- amorphous Al2O3 with an amorphous HfO2 overlayer, O atom (bonded to 4 Al at 1.81 to 2.11 Å; 3.9 Å into the amorphous Al2O3 from the interface) in a stack: r²SCAN ΔSCF on HSE06 geometries (remark: atoms' shifts narrowly missed their lab check; one small model of the interface; the band offset between the layers probably has the wrong sign) ΔEB(O 1s) referenced to the average line position inside the a-HfO2 layer 1.43 eV
- a-InGaZnO (In:Ga:Zn = 3:1:1), O atom (neighbours Ga at 1.83 Å (which has 4 O), Zn at 1.86 Å (4 O), In at 2.04 Å (5 O); 3.11 Å from the defect) at an O vacancy (charge 0; the missing O was bonded to 1 In and 3 Zn; nearest metals In at 1.2 Å, Zn at 2.0 Å, Zn at 2.4 Å, Zn at 2.8 Å and Zn at 3.3 Å): r²SCAN ΔSCF (remark: not checked against measurements; a learned potential made the glass) core-electron binding energy shift ΔCEBE of O 1s from the O mean in the defect-free film -0.05 eV
- α-Al2O3 (R-3c), C on Al's site next to C on O's site, charge -1, atom: O with 1 C at 1.46 Å and 3 Al at 1.98 to 2.09 Å, 1.5 Å from the defect: r²SCAN ΔSCF (remark: such values missed their lab check) O 1s core-level binding energy shift from the defect-free crystal 0.77 eV, O 1s BE shift due to initial-state effects, relative to the perfect lattice 1.22 eV, final-state relaxation contribution to the O 1s BE shift from the perfect-lattice value -0.45 eV
- InGaZnO4 (P2/m), Zn on Ga's site next to interstitial H, Ga and Zn ordered in rows, charge 0, atom: O with 1 H at 0.97 Å and 3 Zn at 2.00 to 2.10 Å, 1.0 Å from the defect: PBEsol ΔSCF on r²SCAN geometries (remark: such values missed their lab check) oxygen 1s core-electron binding energy minus its value at the same site in the defect-free lattice 1.19 eV, O 1s core-level binding energy shift relative to the average over O sites in the perfect crystal 1.28 eV
- O-covered Ir(111) (0.25 ML, fcc sites, 2×2), O atom (in C5MoO5; bonded to C; O-C 1.15 Å; one of 2 alike) of reacted Mo(CO)6 (split into C5MoO5 (on Ir and O) and CO (on Ir)), surface coverage 0.98 nm⁻²: RPBE ΔSCF on r²SCAN+rVV10 geometries (remark: not checked against measurements; other products may be lower) O 1s XPS chemical shift (work function of the adsorbate-free surface added) from O bound to C in gas-phase molybdenum hexacarbonyl -2.35 eV
- W(110)/a-Al2O3/W(110) stack with 6.2 extra O atoms per nm², O atom (bonded to 3 Al at 1.78 to 1.91 Å; 3.7 Å into the amorphous Al2O3 from the electrode's outer plane) in a stack: r²SCAN ΔSCF (remark: atoms' shifts narrowly missed their lab check; one small model of the interface; the stack has a lower, rebuilt form; the shift's zero is unsure by a few tenths of an eV) O 1s core-level shift with respect to the mean binding energy in a-Al2O3 3–5.5 Å from the metal -0.47 eV
- cuprite Cu2O, Cl incorporated on the O sublattice (Cl_{O}), charge +1, atom: O with 4 Cu at 1.83 to 1.84 Å, 3.6 Å from the defect: r²SCAN ΔSCF (remark: such values missed their lab check) O 1s core-level binding energy shift from the defect-free crystal 0.55 eV, O 1s BE shift due to initial-state effects, relative to the perfect lattice 0.54 eV, final-state relaxation contribution to the O 1s BE shift from the perfect-lattice value 0.01 eV
- amorphous Ga2O3, O atom (neighbours Ga at 1.87 Å (which has 4 O), Ga at 1.91 Å (4 O), Ga at 1.93 Å (5 O); 2.3 Å from the defect) at an O vacancy (charge +2; the missing O was bonded to 3 Ga; nearest metals Ga at 2.0 Å, Ga at 2.1 Å, Ga at 2.7 Å, Ga at 3.0 Å and Ga at 3.0 Å): r²SCAN ΔSCF (remark: not checked against measurements; a learned potential made the glass; without the cell's charged background, about 0.2 eV higher per unit of positive charge) core-electron binding energy shift ΔCEBE of O 1s from the O mean in the defect-free film 0.71 eV